{"formula": "substitutional antimony impurity at the amorphous-Ti0.50Si0.50-on-Si contact (sample 10, atomic plane 1, Si site 2, first shell of 2 Ti and 2 Si)", "xc": "a tunnelling model on HSE06 with spin–orbit coupling", "log10 of the specific contact resistivity in Ω·cm²": -9.35}
{"formula": "O-doped Ru (10-11) GB (2× cell, interstitial positions 1 and 2 occupied)", "xc": "PET-MAD (a learned potential)", "GB segregation energy E_seg per defect [eV]": -0.695, "boundary energy γ [J m-2]": -0.446, "excess free volume [angstrom]": 0.596}
{"formula": "copper defect of charge +1 moving along an O-Si⁴⁺-O linkage in amorphous SiO2 (structure B, around site 55, Si-O-Si bridging angles 130° and 135°)", "xc": "r2SCAN (VASP, on a learned potential's structure)", "E_final − E_initial for the jump [eV]": 0.626, "energy barrier for the hop [eV]": 0.841}
{"formula": "(10-11) grain boundary in ruthenium with interstitial boron at both site 1 and site 3", "xc": "r²SCAN", "GB segregation energy E_seg per defect [eV]": -1.32, "excess free volume [angstrom]": 0.984, "RA product [fΩ m²]": 0.7311}
{"formula": "B hopping along Si⁰-Si³⁺-O at a Si(110)/SiO2 interface, model A (entry 1: Si-Si 2.33 Å, Si-O-Si 125°) at -3.0% strain", "xc": "r2SCAN (CP2K, on a learned potential's structure)", "E_final − E_initial for the jump [eV]": -0.379, "energy barrier for the hop [eV]": 1.31}
{"formula": "a Σ3(111) grain boundary in W with F in hole 1", "xc": "PET-MAD (a learned potential)", "GB segregation energy E_seg per defect [eV]": -2.79, "boundary energy γ [J m-2]": -0.201, "excess free volume [angstrom]": 0.580}
{"formula": "sample 10 of the contact of amorphous Ti0.50Si0.50 on silicon with Si replaced by In at plane 5, site 1 (4 Si neighbours)", "xc": "r2SCAN (VASP, relaxed)", "impurity segregation energy from the bulk [eV]": -0.299, "change in electron Schottky barrier height [eV]": 0.919, "added volume ΔV from the dopant [Å3]": 5.88}
{"formula": "oxygen on Pt(111) at +5% strain", "xc": "r2SCAN (VASP, free layers: 2, layers: 4)", "O adsorption energy at 1/4 ML coverage [eV]": -1.72, "adsorption energy of oxygen on increasing the coverage from 1/4 to 1/2 ML [eV]": -1.25, "incremental adsorption energy of O from 1/2 to 1 ML coverage [eV]": -0.234, "work function shift at 1/4 ML coverage [eV]": 0.16}
{"formula": "oxygen on a monolayer of Tc on W on Tc(0001) at +7.5% strain", "xc": "the mean of r2SCAN and BEEF-vdW", "O adsorption energy at 1/4 ML coverage [eV]": -3.97, "adsorption energy of oxygen on increasing the coverage from 1/4 to 1/2 ML [eV]": -3.74, "incremental adsorption energy of O from 1/2 to 1 ML coverage [eV]": -2.67, "work function shift at 1/4 ML coverage [eV]": 0.18, "surface-normal vibrational wavenumber of O at 1/4 ML [cm-1]": 446, "surface–subsurface layer swap energy with adsorbed O [eV per atom]": -0.097}
{"formula": "O2 on the Os(0001) surface strained by -4.8% with 1/2 monolayer of preadsorbed oxygen", "xc": "PET-MAD (a learned potential)", "activation barrier for dissociation of O2 [eV]": 0.00, "O2 dissociative chemisorption energy [eV]": -4.70}
{"formula": "Si hopping along O-Ge(for Si⁴⁺)-NH(for O) at a Si(110)/SiO2 interface, model D (around 28: Si-O-Si 158° and 135°) at +3.0% strain", "xc": "PET-MAD (a learned potential)", "formation energy E_f relative to the atom in bulk crystalline Si [eV]": 2.54, "E_final − E_initial for the jump [eV]": -0.637}
{"formula": "As for Si in plane 2 (site 2, with 2 Ge and 2 Si as neighbours) at a contact of amorphous Ti0.50(Si,Ge)0.50 on Si0.5Ge0.5, sample 3", "xc": "r2SCAN (VASP, relaxed)", "impurity segregation energy from the bulk [eV]": -0.842, "change in electron Schottky barrier height [eV]": -0.0957, "added volume ΔV from the dopant [Å3]": 8.27}
{"formula": "pathway for Al(SiH3) insertion into the H3Si-OCH3 bond", "xc": "CCSD(T) at the basis limit", "entrance-channel well depth [kJ/mol]": 45.39, "insertion barrier height [kJ/mol]": -15.86, "net energy change from reactants to products [kJ/mol]": -172.88}
{"formula": "Σ3 (110) twist grain boundary in Cu with C at interstitial site 1", "xc": "r2SCAN (VASP, on a learned potential's structure, coarse mesh)", "GB segregation energy E_seg per defect [eV]": -0.761, "boundary energy γ [J m-2]": 0.442}
{"formula": "oxygen adsorbed on Ir(111) with a subsurface Rh layer", "xc": "the mean of r2SCAN and BEEF-vdW", "remark": "may be unconverged", "work function shift at 1/4 ML coverage [eV]": 0.19}
{"formula": "sample 11 of the contact of amorphous Ti0.50Si0.50 on silicon with Si replaced by P at plane 4, site 1 (4 Si neighbours)", "xc": "r2SCAN (VASP, relaxed)", "impurity segregation energy from the bulk [eV]": -0.0718, "change in electron Schottky barrier height [eV]": -0.388, "added volume ΔV from the dopant [Å3]": -1.38}
{"formula": "a-Ti0.50(Si,Ge)0.50/Si0.5Ge0.5 junction doped with B at Ge site 5 of atomic plane 1 (neighbouring atoms: 4 Ti and 2 Ge, wide sample 9)", "xc": "a tunnelling model on r2SCAN (VASP, relaxed)", "log10 of the specific contact resistivity in Ω·cm²": -9.21}
{"formula": "Σ3 twist (110) grain boundary in Mo with O in hole 1 and S for its roomy atom, in a 2-fold cell", "xc": "PET-MAD (a learned potential)", "GB segregation energy E_seg per defect [eV]": -1.36, "boundary energy γ [J m-2]": -0.381, "excess free volume [angstrom]": 0.487}
{"formula": "Σ9(221) copper bicrystal in a 2-fold cell with a substitutional sulfur impurity at the large-volume boundary site", "xc": "PET-MAD (a learned potential)", "GB segregation energy E_seg per defect [eV]": -0.41, "boundary energy γ [J m-2]": 0.705, "excess free volume [angstrom]": 0.603}
{"formula": "Se_Si in the film at the a-Ti0.50(Si,Ge)0.50/Si0.5Ge0.5 interface (sample 19, site 2, neighbors: 2 Ti, 1 Ge, 2 Si)", "xc": "PET-MAD (a learned potential, unrelaxed)", "impurity segregation energy from the bulk [eV]": -1.75}
{"formula": "Ge hopping along Si³⁺-O-Si⁴⁺ at a Si(110)/SiO2 interface, model D (across 28: Si-O-Si 158°)", "xc": "HSE06 (CP2K, on relaxed structures)", "formation energy E_f relative to the atom in bulk crystalline Si [eV]": 4.30, "E_final − E_initial for the jump [eV]": -0.185}
{"formula": "Se for Si in plane 2 (site 1, with 4 Si as neighbours) at a contact of amorphous Ti0.33Si0.67 on Si, sample 1", "xc": "r2SCAN (VASP, relaxed)", "impurity segregation energy from the bulk [eV]": -1.17, "change in electron Schottky barrier height [eV]": -0.412, "added volume ΔV from the dopant [Å3]": 4.34}
{"formula": "substitutional indium impurity at the amorphous-Hf0.50Si0.50-on-Si contact (sample 3, atomic plane 2, Si site 2, first shell of 1 Hf and 4 Si)", "xc": "PET-MAD (a learned potential, unrelaxed)", "impurity segregation energy from the bulk [eV]": -0.73}
{"formula": "oxygen on the (0001) face of zirconium after a 300-langmuir dose of O2 at 600 K", "xc": "kinetic Monte Carlo on PET-MAD (a learned potential)", "oxygen coverage [ML]": 0.93}